Simulation summary

Formula, Space group, Case, Method, Result
monoclinic hafnium oxide, -, at 7.5 GPa, PBEsol, longest distance from Hf to its first shell of neighbours 2.188 Å; change in volume -4.311 %
orthorhombic HfSnS₄ (hafnium tin sulfide), Cmmm, -2% biaxial strain in the (001) plane, PBE, longest distance from Hf to its first shell of neighbours 2.533 Å; strain normal to the (001) plane 1.707 %
orthorhombic ordered Hf₀.₄Ti₀.₆N, Immm, +3% biaxial strain in the (010) plane, PBEsol, longest distance from Hf to its first shell of neighbours 2.298 Å; strain normal to the (010) plane -1.008 %
HfTi2NbSi8, Amm2, +4.5% biaxial strain in the (001) plane, PBEsol, longest distance from Hf to its first shell of neighbours 2.872 Å; strain normal to the (001) plane -3.306 %
orthorhombic ordered Hf₀.₂₅Ti₀.₇₅Si, Pmmm, -1% biaxial strain in the (010) plane, PBEsol, longest distance from Hf to its first shell of neighbours 2.891 Å; strain normal to the (010) plane 1.156 %
BaHf2O5, C2/m, +1.5% uniaxial strain along [010], PBEsol, longest distance from Hf to its first shell of neighbours 2.327 Å; mean transverse strain -0.499 %
monoclinic ordered Hf₀.₂₅Ti₀.₇₅N, C2/m, -2.4% biaxial strain in the (100) plane, PBEsol, longest distance from Hf to its first shell of neighbours 2.217 Å; strain normal to the (100) plane 1.833 %
monoclinic LiBiHf₂O₆ (lithium bismuth hafnium oxide), C2/m, -1.6% biaxial strain in the (001) plane, PBE, longest distance from Hf to its first shell of neighbours 2.088 Å; strain normal to the (001) plane 1.526 %
orthorhombic ordered Hf₀.₅Ti₀.₅Si, Pmn2₁, +2% uniaxial strain along [100], PBEsol, longest distance from Hf to its first shell of neighbours 2.868 Å; mean transverse strain -0.558 %
Hf3Zr4Sn, Pmm2, +1.5% uniaxial strain along [001], PBE, longest distance from Hf to its first shell of neighbours 3.284 Å; mean transverse strain -0.443 %
orthorhombic HfMoP₂ (hafnium molybdenum phosphide), Imm2, -3.6% uniaxial strain along [100], PBE, longest distance from Hf to its first shell of neighbours 2.623 Å; mean transverse strain 1.192 %
monoclinic Hf₂ZrS₆ (hafnium zirconium sulfide), C2/m, +0.5% biaxial strain in the (001) plane, PBE+D3(BJ), longest distance from Hf to its first shell of neighbours 2.541 Å; strain normal to the (001) plane -0.194 %
HfGeO4, Pmn21, +1.6% biaxial strain in the (001) plane, PBEsol, longest distance from Hf to its first shell of neighbours 2.075 Å; strain normal to the (001) plane -2.446 %
orthorhombic HfZr₂NbO₈ (hafnium zirconium niobium oxide), Pmm2, +0.8% uniaxial strain along [001], PBE, longest distance from Hf to its first shell of neighbours 2.066 Å; mean transverse strain -0.080 %
monoclinic ordered Hf₀.₂₅Zr₀.₇₅O₂, C2/m, at 4 GPa, r²SCAN, longest distance from Hf to its first shell of neighbours 2.179 Å; change in volume -1.468 %
orthorhombic ordered Hf₀.₇₅Zr₀.₂₅, Pmm2, at 0.5 GPa, PBEsol, longest distance from Hf to its first shell of neighbours 3.172 Å; change in volume -0.446 %
monoclinic ordered Hf₀.₄Zr₀.₆Se₂, C2/m, +1.5% uniaxial strain along [010], PBE, longest distance from Hf to its first shell of neighbours 2.941 Å; mean transverse strain -0.531 %
Hf2SnGeO8, Immm, -, r²SCAN, longest distance from Hf to its first shell of neighbours 2.098 Å
orthorhombic Hf₂TiVN₄ (hafnium titanium vanadium nitride), Cmmm, -1% biaxial strain in the (001) plane, PBEsol, longest distance from Hf to its first shell of neighbours 2.175 Å; strain normal to the (001) plane 0.715 %
monoclinic Hf₂ZrTiO₈ (hafnium zirconium titanium oxide), P2/m, +1.5% uniaxial strain along [001], PBEsol, longest distance from Hf to its first shell of neighbours 2.087 Å; mean transverse strain -0.575 %
monoclinic AgCrHfS₄ (silver chromium hafnium sulfide), P2/m, +1.6% uniaxial strain along [100], PBEsol, longest distance from Hf to its first shell of neighbours 2.519 Å; mean transverse strain -0.468 %
monoclinic HfSnSe₃Te, Cm, +1% biaxial strain in the (100) plane, PBE+D3(BJ), longest distance from Hf to its first shell of neighbours 2.965 Å; strain normal to the (100) plane -1.086 %
orthorhombic HfZr₂VN₄ (hafnium zirconium vanadium nitride), Pmm2, -, PBE, longest distance from Hf to its first shell of neighbours 2.258 Å
HfPtSe4, P2/m, -1% biaxial strain in the (100) plane, PBE+D3(BJ), longest distance from Hf to its first shell of neighbours 2.661 Å; strain normal to the (100) plane 0.876 %